Calculated properties

| Compound | Functional | Remark | Mass per unit volume [g/cm^3] | Elastic modulus [GPa] | avg. CN of cations | Bond length averaged over all bonds [Å] | Formation energy per atom (E$_{form}$) [eV per atom] |
|---|---|---|---|---|---|---|---|
| non-crystalline Si$_{0.52}$La$_{0.4}$Zr$_{0.08}$O$_{x}$ | r²SCAN+rVV10 | a learned potential made the glass | 4.465 | 74.7 | 5.50 | 2.147 | -3.38 |